First-principles data

## 2H delafossite silver cobalt oxide, (11-20)-oriented surface, 4.3 Å thick layer
DFT-r2SCAN results
EA: 4.74 eV

## monoclinic HfO2 (P21/c), (010) surface, 5.2 Å film
RPBE results
EA: 1.94 eV
experiment: HfO2 (phase not stated): electron affinity 2.5 eV

## Hf3S3Te2Se (P31m, no. 157), isolated sheet, 1L
DFT-r2SCAN results
EA: 4.75 eV

## In2Ga3P2As3 (Imm2, no. 44), (010)-oriented surface, 8.1 Å thick layer
DFT-PBEsol results
EA: 4.12 eV

## YTlBr4 (Cmmm, no. 65), (010)-oriented surface, 15.7 Å thick layer
DFT-PBEsol results
EA: 3.62 eV

## MoSSe, isolated sheet
BLYP results
EA: 3.89 eV

## SiGe (P3m1, no. 156), (11-20)-oriented surface, H-passivated thin film, t = 6.0 Å
r²SCAN+SOC results
EA: 3.21 eV

## InGaSSe (R3m, no. 160), isolated sheet, 1L
PBE+D4 results
remark: doubtful
EA: 4.62 eV

## alpha-cristobalite silica (P41212, no. 92), (001)-oriented surface, 5.3 Å thick layer
PBE+D3 results
EA: 4.40 eV
experiment: SiO2 (amorphous): electron affinity 0.9 eV (298 K)

## Bi2BrCl5, isolated sheet
WC results
remark: doubtful
EA: 4.54 eV

## Cd4HgS5 (R3m), (11-20) surface, 8.3 Å film
DFT-r2SCAN results
EA: 4.34 eV

## InGaSe2 (P-3m1, no. 164), isolated sheet, 1L
HSE06@PBE results
remark: doubtful
EA: 4.14 eV

## Ga5As2Sb3 (R3m), (11-20) surface, 8.4 Å film
DFT-PBEsol results
EA: 4.02 eV

## iron arsenic sulfide (P21/c, no. 14), (010)-oriented surface, 11.2 Å thick layer
DFT-PBE results
remark: doubtful
EA: 4.67 eV

## MoSTe (Cm, no. 8), isolated sheet, 1L
PBE+D3(BJ) results
EA: 3.90 eV

## PZT 50/50 (Amm2, no. 38), (010)-oriented surface, 8.0 Å thick layer
DFT (LDA) results
EA: 2.83 eV

## Sn3SiGe2C6 (Cm), (010) surface, 10.2 Å film
DFT-PBE results
EA: 4.45 eV

## GaAlB2N4 (P3m1), (11-20) surface, 5.8 Å film
DFT (LDA) results
EA: 3.26 eV

## In2AlSb3 (I-4m2, no. 119), (100)-oriented surface, 4.5 Å thick layer
rSCAN results
EA: 3.80 eV

## In3PAsSb, slab model of the (100) surface, ~9 Å thick ({100} of the parent tetragonal lattice)
HSE06@PBE results
EA: 3.95 eV

## K2BiSbTe4 (C2/m, no. 12), (010)-oriented surface, 6.7 Å thick layer
DFT-PBEsol results
EA: 3.60 eV

## In2SeS (R3m, no. 160), isolated sheet, 1L
PBE0@PBE results
remark: doubtful
EA: 4.00 eV

## β-silicon nitride (P63/m, no. 176), (0001)-oriented surface, 4.4 Å thick layer
PBEsol+D3(BJ) results
EA: 4.59 eV
experiment: Si3N4 (amorphous): electron affinity 2.1 eV

## H2FeO2, Co-for-Fe substitution (Co_{Fe}) in a sheet, substitution level 1/7
HSE03 results
remark: doubtful: the result may owe much to the strain of another method's geometry
EA: 1.27 eV

## beta-gallium oxide, (001)-oriented surface, 11.4 Å thick layer
DFT (LDA) results
EA: 6.24 eV
experiment: Ga2O3 (C2/m): electron affinity 4 eV (approximate)

## GeSiN2O (Cm, no. 8), (010)-oriented surface, 8.9 Å thick layer
DFT-PBEsol results
EA: 4.62 eV

## aurivilliusite (Hg2OI), isolated sheet, 1L
vdW-DF-cx results
remark: doubtful: the cell's symmetry or starting geometry may have kept it from a lower structure
EA: 3.79 eV

## GaAl2Sb3 (Imm2), (100) surface, 8.7 Å film
LAK results
EA: 3.92 eV

## Ge2Si5C (I-4, no. 82), (100)-oriented surface, 5.3 Å thick layer
DFT-PBE results
EA: 4.24 eV

## gallium niobate (C2/m, no. 12), (110)-oriented surface, 10.8 Å thick layer
DFT-PBEsol results
EA: 3.83 eV

## tin disulfide, isolated sheet
revTPSS results
EA: 5.22 eV

## SnPtS2Se2 (Pm), sheet, 1 layer
PBE+D3(BJ) results
remark: doubtful
EA: 4.96 eV